Calculated properties

| Formula | Space group | Case | Method | Remark | Result |
|---|---|---|---|---|---|
| (001)-oriented monoclinic HfO₂ after surface hydroxylation (7.6 × 10¹⁴ OH/cm² in bridging sites) | - | C atom (in C12H29N3Ta; bonded to 2 H, N and C; one of 4 alike) of the adsorbed product of the step O-H* + Ta(NtBu)(NEt2)3 → O-Ta(NtBu)(NEt2)2* + HNEt2, coverage 0.95 per nm² | HSE06 ΔSCF on r2SCAN+rVV10 geometries | not checked against measurements; the product may have lower forms | core-level C 1s binding-energy shift (relative to C bonded to 2 H, N and C in gaseous Ta(NtBu)(NEt2)3, a mean over 6 such atoms) -0.50 eV |
| In₂O₃ with an amorphous structure | - | reaction In-O + NH3 → In-NH2 + H-O of one molecule with one In-O bond, at one 2.21 Å bond picked for a low transition state, with the attacked In bonded to 5 O, and the leaving O to 4 In at angles of 86°, 94° and 146° to the bond | transition-state theory on r2SCAN+rVV10 | not checked against measurements; a learned potential made the glass; other bonds change too; no tunnelling or back reaction | base-10 logarithm of the ZPE-inclusive rate prefactor in s⁻¹ at 25 °C 13.7; base-10 logarithm of the ZPE-inclusive rate prefactor in s⁻¹ at 400 °C 13.5; base-10 logarithm of the ZPE-inclusive rate prefactor in s⁻¹ at 900 °C 13.5 |
| HZO | Cmmm | Ag replacing Zr (Ag(Zr)), with the pure elements as reservoirs | rev-vdW-DF2 with HSE06 band edges | not checked against measurements | formation energy ΔE_f with the Fermi level at the center of the bandgap 10.30 eV; stable charge state q at midgap E_F -3 e |
| amorphous InGaZnO4 with 6.9 OH per nm² | - | C atom (in C5H14NOSn; bonded to H, 2 C and Sn) of the adsorbed product of the step O-Sn(iPr)(NMe2)2* + H2O → O-Sn(iPr)(NMe2)(OH)* + HNMe2 (earlier: Sn(iPr)(NMe2)3 binds at O-H and loses NMe2 as HNMe2), coverage 0.86 per nm² | r2SCAN+rVV10 | one small patch, and a learned potential made the glass; the surface is metastable, as it has a lower form; the product may have lower forms | interatomic distance between bonded C and H atoms 1.09 Å; lower end of the C–C bond-length range 1.52 Å; largest bond length d(C–C) 1.53 Å; interatomic distance between bonded C and Sn atoms 2.16 Å; height above the topmost non-hydrogen atom of the adsorbate-free surface 2.7 Å |
| amorphous indium zinc oxide with an atomic In:Zn ratio of 5:1 | - | O atom (bonded to 3 In and 1 Zn; 3.24 Å from the defect) at an O vacancy (charge +2; the missing O was bonded to 2 In and 1 Zn; nearest metals Zn at 2.3 Å, In at 2.3 Å, In at 2.5 Å, Zn at 3.0 Å and Zn at 3.1 Å) | LAK on r2SCAN geometries | such values missed their lab check; a learned potential made the glass | oxygen-17 quadrupolar coupling C_Q 2.41 MHz |
| anatase TiO₂(001) hydroxylated to 4.7 terminal OH groups/nm² | - | C atom (in C6H15O3Ti; bonded to 2 H, O and C; one of 3 alike) of the adsorbed product of the step O-H* + Ti(OEt)4 → O-Ti(OEt)3* + EtOH, coverage 0.78 per nm² | r2SCAN ΔSCF on r2SCAN+rVV10 geometries | its lab check passed, but had no case like this; the real surface's full reconstruction is left out; the product may have lower forms | BE(C 1s) relative to E_vac of the surface prior to adsorption (single-line experimental calibration) 291.81 eV |
| gaseous HfC13H32N2O4, the monomer of Hf2(C7H17N2O)2(OEt)6 (C7H17N2O has SMILES CN(C)CC([O-])CN(C)C) | - | from the crystal with space group P-1, 2 formula units per primitive cell, hypothetical packing copied from the Ti analogue, an ordered model of a disordered crystal | rev-vdW-DF2 | - | dipole moment 3.20 D |
| wurtzite Al0.75Sc0.25N with Mg on 2.08% of the cation sites and Zr on 2.08% of the cation sites | - | stress-free, one quasi-random Al34Sc12ZrMgN48 cell, uniform polarization reversal through the layered hexagonal structure | r2SCAN+rVV10 | this method missed its lab check; real films switch at far lower fields | homogeneous-switching coercive field from the path's steepest slope, forward 16.1 MV/cm; homogeneous-switching coercive field from the path's steepest slope, backward 15.1 MV/cm |
| zirconium nitride | Fm3̄m | La replacing Zr (La(Zr)) | optB86b-vdW on r2SCAN geometries | not checked against measurements | dissolution energy of La with elemental bulk La and Zr as reference states 2.05 eV |
| reaction RhCp(CO)2* → RhCp(CO)* + CO* on Rh(211) | - | - | harmonic transition-state theory on r2SCAN+rVV10//rev-vdW-DF2 | the same calculation in rev-vdW-DF2 missed its lab check on barriers; a bond is so stretched that an adsorbate may be little more than its pieces; the path may not begin at the reactant's pose; it probably has a faster way to split; the slab's lower magnetic state isn't used | log10 k_fwd (s⁻¹) at 200 °C 11.1; log10 k_fwd (s⁻¹) at 300 °C 11.4; log10 k_fwd (s⁻¹) at 400 °C 11.7 |
| gaseous 2-C4F6 | - | name: hexafluoro-2-butyne | binary-encounter-Bethe (BEB) theory on G0W0 levels//ωB97X-D3(BJ) | not checked against measurements | total ionisation cross section σ_ion for 15 eV electrons 0.286 Å²; total ionisation cross section σ_ion for 20 eV electrons 1.73 Å²; total ionisation cross section σ_ion for 30 eV electrons 5.49 Å²; total ionisation cross section σ_ion for 50 eV electrons 9.92 Å²; total ionisation cross section σ_ion for 70 eV electrons 11.8 Å²; total ionisation cross section σ_ion for 100 eV electrons 12.7 Å² |
| SiH₂Cl₂* on TaSi₂(101̄2) (Si-terminated) with 6.5 I per nm² pre-adsorbed | - | 1.53 nm² cell | rev-vdW-DF2 | this method missed its lab check on clean surfaces; the surface itself rearranges; an adsorbed state may be short-lived; it may split as it lands; the search may have missed a lower arrangement of the layer | chemisorption or physisorption energy (negative if bound) -0.35 eV |
| the reaction HCl* → Cl* + H* on Si-terminated tetragonal WSi2(112) precovered with 7.2 N per nm² | - | 1.24 nm² cell | optB88-vdW//rev-vdW-DF2 | the same calculation in rev-vdW-DF2 missed its lab check on clean surfaces' barriers; the surface itself rearranges; the saddle has no imaginary mode on a rigid slab | transition-state energy relative to the separately adsorbed products 1.99 eV |
| atomic I adsorbed on Si-terminated C54-TiSi2(111) precovered with 4.4 CH3CH(CH3)O per nm² | - | 1.36 nm² cell | optB88-vdW//rev-vdW-DF2 | the same calculation in rev-vdW-DF2 missed its lab check on clean surfaces; the surface itself rearranges; the layer rearranges into a higher form than its reference, and a lower one may exist; the layer has a lower arrangement that the search missed; the search may have missed a lower arrangement of the layer | chemisorption or physisorption energy (negative if bound) -2.12 eV; change in adsorption energy relative to the clean surface (positive = weaker binding) 0.32 eV |
| hydroxylated α-cristobalite SiO₂(101) with 4.9 single silanols per nm² | - | reaction O-SiMe3* + Zr(NMe2)4 → O-Zr(NMe2)3* + SiMe3(NMe2) (inhibitor's displacement; following O-H* + SiMe3(NMe2) → O-SiMe3* + HNMe2; the grafted Si is bonded to one O of the surface), 1.63 nm² cell | HSE06-D3(BJ)//r2SCAN+rVV10 | not checked against measurements; other bonds change too | reaction energy ΔE, separated reactants → separated products -1.91 eV; energy of the adsorbed products relative to the separated reactants, before desorption -1.25 eV |
| monoclinic zirconia | P2₁/c | Si–Cl complex (Si(Zr)–Cl(O)), charge 0, spin 1/2, on the O site with 3 Zr at a mean 2.09 Å, about C1 symmetry, nucleus: Cl with 1 Si at 2.35 Å, 2 Zr at 2.54 Å and 1 O at 2.70 Å, part of the defect, 2.54 Å from the atom with the most spin | HSE06 | this charge is never the stable one | ³⁵Cl quadrupole coupling constant -20.7 MHz; EFG asymmetry parameter η 0.61; site spin magnetisation (Voronoi-cell integration) 0.009 electrons; atomic d spin population ρ_d (PAW sphere) 0.002 electrons |